Calculated properties

| Formula | Symmetry | Functional | Remark | Result |
|---|---|---|---|---|
| BaTiN2 | I-42d | r2SCAN | - | average volume per atom 17 A^3/atom |
| Fe2Ni | Fd-3m | HSE06 | doubtful; without LO-TO splitting | highest-frequency Γ mode without LO–TO splitting 452 cm^-1 |